Computed values

Ca<sub>2</sub>PbBr<sub>6</sub> in C2/m by rVV10 => average volume per atom 33.5 Å^3/atom
SiGe in P3m1, +1.5% (0001) biaxial strain by Tersoff (force field) => average volume per atom 21.8 Å^3/atom
Cu3Au-type Mn<sub>3</sub>Ge, +1% (001) biaxial strain by HSE06 (remark: doubtful) => average volume per atom 17.0 Å^3/atom
Ta4VC2N3 in P3m1 by r2SCAN => average volume per atom 10.6 Å^3/atom